MnPtNi$_{6}$ (space group P4/mmm) by MACE-MPA-0 (machine-learned potential) => ΔH$_{f}$ -0.08 eV/atom
Ti$_{3}$MoN$_{4}$ (space group Cmmm) by DFT (PBE) (remark: doubtful: it includes the strain energy of another functional's geometry) => ΔH$_{f}$ -1.56 eV/atom
ε-NbN (space group P6$_{3}$/mmc) by PET-OMAD-S (machine-learned potential) => ΔH$_{f}$ -1.16 eV/atom; vs measured: NbN (hexagonal): formation enthalpy = -56.8 kcal/mol, or -1.23 eV/atom
ordered W$_{0.5}$Mo$_{0.5}$N (space group P$\bar{6}$m2) by DFT (PBE) => ΔH$_{f}$ -0.23 eV/atom
Ir$_{2}$Au$_{2}$Ga$_{3}$Sn$_{3}$ (space group Pm) by DFT (r2SCAN) (remark: doubtful: it includes the strain energy of another functional's geometry) => ΔH$_{f}$ -0.18 eV/atom
NaLaVO$_{4}$ (space group P4/nmm) by PBE+U => ΔH$_{f}$ -2.94 eV/atom
ordered MoS$_{0.25}$Te$_{1.75}$ (space group P3m1) by MS2 (remark: doubtful: it includes the strain energy of another functional's geometry) => ΔH$_{f}$ -0.36 eV/atom
BaHfO2F2 (space group R3m) by DFT (PBE) => ΔH$_{f}$ -3.41 eV/atom
cubic K$_{3}$Bi (space group Fm$\bar{3}$m) by DFT (PBEsol) => ΔH$_{f}$ -0.37 eV/atom; vs measured: K3Bi (P63/mmc): formation enthalpy = -226.5 kJ/mol
ScSn$_{2}$NbO$_{6}$ (space group Amm2) by DFT (PBE) => ΔH$_{f}$ -2.30 eV/atom
CuAuSn$_{8}$ (space group C222) by LAK => ΔH$_{f}$ 0.23 eV/atom
ordered Cs$_{0.5}$Li$_{1.5}$O (space group P$\bar{3}$m1) by SevenNet-l3i5 (machine-learned potential) => ΔH$_{f}$ -1.34 eV/atom